LAK run on Pb₂SnHgTe₄ (Cmmm, no. 65) finished: mean density of states in a window of roughly ±0.2 eV centred on E_F = 0.275 states/eV per atom
HSE06+D3(BJ) run on TaTi₂S₂Se₄ (Cm, no. 8), on the lattice of TaSn2S2Se4 finished: magnetic moment per atom = 0.1 μB/atom
vdW-DF2 run on Ga₆AlSb₃As₄ (Imm2, no. 44) finished: formation energy from the elements = -0.3 eV atom⁻¹
AM05 run on RbLiMoO₄ (P6₃, no. 173) finished: cell volume per atom = 19 Å³ per atom
PBEsol+SOC run on MnCo₂Ga₃ (P4/mmm, no. 123) finished: mean density of states in a window of roughly ±0.2 eV centred on E_F = 0.449 states/eV per atom, max. atomic spin moment m_s = 2.618 μB, highest atom-resolved orbital moment m_L in absolute value = 0.025 μB
PBEsol+DMFT run on Sc2Fe17 (R-3m) finished: maximum dynamically screened moment of a d shell in the paramagnetic state = 1.253 μB, highest instantaneous on-site magnetic moment of the d electrons = 2.168 μB, effective mass enhancement = 2.557
DFT (LDA) run on WSi (P213), +4.5% uniaxial strain along [111], other dimensions held finished: mean density of states in a window of roughly ±0.2 eV centred on E_F = 0.588 states/eV per atom
PBEsol+DMFT run on Ni₃N (P6₃22, no. 182), +2% biaxial strain in the (10-10) plane finished: calculated band-gap energy = 0.0 eV